DFT results

We ran DFT (r2SCAN) on wurtzite GaN with Sc on 41.7% of the cation sites, with the dopants filling whole columns along c (stress-free, Ga28Sc20N48 cell, single domain) (remark: not checked against measurements) and found that its C11 is 276 GPa, its C12 is 142 GPa, its C13 is 123 GPa, its C33 is 217 GPa and its C44 is 79 GPa. When the reaction Si-CH3 + H2 → Si-H + CH4 of one molecule with one Si-CH3 bond in methyl-terminated OSG (SiCOH) with Me/Si ≈ 0.67 (Si27C18O45H54 cell) (attack at the Si of one SiO3C1 unit, 1.84 Å bond taken as typical, leaving C attached to 3 H and 1 Si at 110°, 110° and 111° to this bond) is calculated with rev-vdW-DF2 on r²SCAN+rVV10 geometries (remark: the same calculation in r2SCAN+rVV10 missed its lab check on reaction energies; the glass is a bond-switching model), the energy of reaction (referenced to the free gas and pristine glass, with the byproduct desorbed to the gas phase, negative when favorable) is 0.02 eV. When an In vacancy with added 2 H near the interface of amorphous Al2O3 on amorphous In3GaZn2O8 (2.3 Å into the amorphous In3GaZn2O8 from interface 1) is calculated with hybrid DFT (HSE06) (remark: one site in one model; includes a wider rearrangement of the stack; not checked against measurements), the energy gained by binding 2 separate interstitial H atoms from 5.3 Å into a-In3GaZn2O8 (positive if bound), EF at the top of the a-In3GaZn2O8 valence band is -2.32 eV and the binding energy (positive if bound) relative to 2 separate atoms of interstitial H 5.3 Å into the amorphous In3GaZn2O8, Fermi level at the CBM of amorphous In3GaZn2O8 is 1.30 eV. We ran transition-state theory on ωB97M-V//PBE0-D3(BJ) on the gas-phase reaction SrCp2 + H2O → SrCp(OH) + CpH (remark: not checked against measurements; the saddle lies below the separated products; the barrier from the reactants' complex may be much higher) and found that its lg(k′/s⁻¹) at 200 °C and 100 Pa coreactant partial pressure, pseudo-first-order is 0.2, its lg(k′/s⁻¹) at 300 °C and 100 Pa coreactant partial pressure, pseudo-first-order is 0.6 and its lg(k′/s⁻¹) at 400 °C and 100 Pa coreactant partial pressure, pseudo-first-order is 1.0. We ran hybrid DFT (HSE06) on cation–anion codoped Pca2₁ HfO2 (Al on 3.12% of cation sites, F on 1.56% of anion sites) (zero stress, one Hf31AlO63F special quasirandom structure (SQS)) (remark: not checked against measurements) and found that its tr(ε∞)/3 is 4.35. We ran r²SCAN+rVV10 on a C atom (in CH3; bonded to 3 H, and to Si of the surface) of reacted BMe3 (split into C2H6B (on Si) and CH3 (on Si)) on bare Si(100), with buckled dimers (p(2×2)) (coverage 0.85 per nm²) (remark: other products may be lower) and found that its bond distance R(C–H) is 1.09 Å, its C(adsorbate)-Si(surface) bond distance is 1.89 Å and its height above the topmost non-hydrogen atom of the adsorbate-free surface is 1.5 Å. When O_i in an m-HfO2(001) stack with TaC(001) electrodes on both sides (2.1 Å from the outermost atomic plane of the electrode at interface 2, 7.5×10¹³ cm⁻²) is calculated with DFT (r2SCAN) (remark: one site in one model; not checked against measurements), the defect formation energy at the electrode Fermi level, referenced to O2 molecules is -4.89 eV. When Al2CuMg in Cmcm ((100) top surface, current along [001], single crystal with fully diffuse surfaces) is calculated with r²SCAN + a Boltzmann size-effect model (remark: not checked against measurements; its bulk resistivity comes from a calculation that missed its lab check), the 295 K resistivity of a 5 nm-thick film is 10.9 uOhm cm, the 295 K resistivity of a 10 nm-thick film is 8.49 uOhm cm and the 295 K resistivity of a 20 nm-thick film is 7.06 uOhm cm. We ran LAK + Boltzmann transport with a constant mean free path on YCd3 in Fm-3m (r2SCAN structure) (remark: the same calculation in r2SCAN missed its lab check) and found that its Hall carrier concentration nH at 295 K (from the magnitude of the mean RH) is 1.58 ×10²² cm⁻³ and its Hall mobility per nanometre of carrier mean free path (T = 295 K) is 2.53 cm2/V·s. When a surface Ru atom (bonded to 9 Ru, and to F of the adsorbate; level with the adsorbate-free surface's top heavy atom; one of 6 alike) beside reacted F2 (split into 2 × F (on Ru)) on adsorbate-free Ru(0001) (areal coverage of 0.99 per square nanometer) is calculated with r²SCAN ΔSCF on r²SCAN+rVV10 geometries (remark: its lab check passed, but had no case like this; other products may be lower), the Ru 3d5/2 XPS peak position on a Fermi-referenced binding-energy scale calibrated with one measured line is 279.74 eV, the XPS chemical shift of Ru 3d5/2 from the substrate component is -0.25 eV, the initial-state contribution to the substrate-referenced ruthenium 3d5/2 binding-energy shift is -0.18 eV and the relaxation contribution to the Ru 3d5/2 chemical shift with respect to the substrate peak is -0.07 eV. We ran hybrid DFT (HSE06) on an interstitial iron atom (Fe(i)) in zinc blende Si0.5Ge0.5 in F-43m (an ordered alloy, charge +1, spin 3/2, about C3v symmetry, nucleus: Fe with 4 Si at 2.45 to 2.50 Å and 6 Ge at 2.77 to 2.85 Å, part of the defect and with the most spin) (remark: transition-metal guests' couplings missed their lab check; the orbital term is left out, and may be large) and found that its smallest-magnitude eigenvalue of the iron-57 hyperfine A-tensor is -9.89 MHz, its intermediate-magnitude eigenvalue of the iron-57 hyperfine A-tensor is -16.7 MHz, its ⁵⁷Fe hyperfine A-tensor principal value (largest in magnitude) is -16.7 MHz and its core spin-polarisation part of the isotropic HFCC a_iso of ⁵⁷Fe is -30.3 MHz. We ran ωB97M-V//ωB97X-D3(BJ) on the NH2⁻ + MoO fragmentation channel of gas-phase MoO(NH2)⁻ (remark: not checked against measurements) and found that its dissociation energy at 0 K is 4.28 eV. We ran LAK on r²SCAN geometries on an O atom (bonded to 2 In, 1 Ga and 1 Zn; 3.88 Å from the defect) at interstitial H (charge -1; as a hydroxyl; nearest metals Ga at 2.5 Å, Ga at 2.7 Å, In at 2.8 Å, In at 3.0 Å and Ga at 3.2 Å) in amorphous phase of In-Ga-Zn-O with 2:3:1 cation stoichiometry (remark: such values missed their lab check; a learned potential made the glass; it may ionize in a larger cell; metals trap two of the electrons, and in HSE06 such forms are almost never as stable as charge +1) and found that its ¹⁷O quadrupole coupling constant (C_Q) is -2.90 MHz. When wurtzite GaN doped with 20.8% Sc on the cation sites (zero stress, one Ga38Sc10N48 special quasirandom structure (SQS)) is calculated with HSE06 on r²SCAN+rVV10 geometries (remark: this method missed its lab check), the calculated band gap (counting any defect levels) is 3.63 eV. When gaseous Ru(CO)2(PMe3)⁺ (cation of: dicarbonyl(trimethylphosphine)ruthenium) is calculated with ωB97M-V//ωB97X-D3(BJ), the spin degeneracy of the electronic ground state is 2. When the reaction W(CO)6 → W(CO)5* + CO* (dissociative adsorption) on adsorbate-free W(110) (1.13 nm² slab cell) is calculated with transition-state theory on rev-vdW-DF2//r²SCAN+rVV10 (remark: r2SCAN+rVV10 missed its lab check on barriers; a barrierless path may exist; a higher saddle may lie on the way; a lower path may exist; the saddle covers only a later part of the step), the log10 kIS→TS (k in s⁻¹, IS = start of the path) at 100 °C is 9.7, the log10 kIS→TS (k in s⁻¹, IS = start of the path) at 200 °C is 10.3, the log10 kIS→TS (k in s⁻¹, IS = start of the path) at 300 °C is 10.8 and the log10 kIS→TS (k in s⁻¹, IS = start of the path) at 400 °C is 11.1.